Calculated properties

Calculations on an O atom (neighbours Ga at 1.84 Å (which has 4 O), Zn at 2.02 Å (4 O), In at 2.18 Å (5 O), Zn at 2.20 Å (5 O)) in a-InGaZnO4 model prepared by cooling at 3 K/ps (quenched sample no. 5, free of defects, convolved with a 1 eV broadening function, energies calibrated on the observed peak of ZnO) with LAK with a full core hole on r2SCAN geometries (remark: not checked against measurements; a learned potential made the glass) yield a maximum cross-section σ_max of the 1st of 2 O K-edge absorption peaks of 1.11 Mb and an O K-edge absorption cross section at the 2nd of 2 peaks of 0.69 Mb.